Calculated properties

amorphous In-Ga-Zn-O (In:Ga:Zn = 3:1:1), Ga atom (bonded to 5 O at 1.87 to 2.05 Å), pristine, quenched model 7 by r2SCAN (remark: such values missed their lab check; a learned potential made the glass) -> NQCC C_Q for Ga-71 15.0 MHz, quadrupole asymmetry parameter η 0.68
amorphous In-Ga-Zn-O (In:Ga:Zn = 1:4:1), Ga atom (bonded to 4 O; 3.28 Å from the defect) at interstitial H (charge +1; as a hydroxyl; nearest metals Ga at 2.2 Å, Zn at 2.4 Å, Ga at 2.7 Å, In at 2.8 Å and In at 2.9 Å) by HSE06 on r²SCAN geometries (remark: such values missed their lab check; a learned potential made the glass) -> NQCC C_Q for Ga-71 10.7 MHz
amorphous In-Ga-Zn-O (In:Ga:Zn = 3:2:1), Ga atom (bonded to 4 O; 2.86 Å from the defect) at interstitial H (charge -1; as H on metal; nearest metals Ga at 1.7 Å, Ga at 1.9 Å, Ga at 2.8 Å, Ga at 2.9 Å and In at 3.3 Å) by LAK on r²SCAN geometries (remark: such values missed their lab check; a learned potential made the glass; usually not the lowest form at this charge; the sign means little, as η is near 1) -> NQCC C_Q for Ga-71 -7.4 MHz
Ga-Zn-O in the amorphous phase (Ga:Zn at. ratio 2:1), Ga atom (bonded to 4 O at 1.81 to 1.88 Å), pristine, quenched model 4 by HSE06 on r²SCAN geometries (remark: such values missed their lab check; a learned potential made the glass) -> NQCC C_Q for Ga-71 -18.2 MHz